Computed values

PBEsol run on Nb5In2Te2 (space group I4/mmm) finished: calculated Eg = 0.0 eV
r2SCAN+rVV10 run on In7As5Te3 (space group Cm) finished: calculated Eg = 0.5 eV
DD-r2SCANH run on kappa-aluminium oxide finished: calculated Eg = 9.1 eV; vs lab value: Al2O3 (α, R-3c): band gap 8.8 eV (300 K)
HSE06 run on K24Mg3HgI32 (space group Pm-3m) finished: calculated Eg = 3.0 eV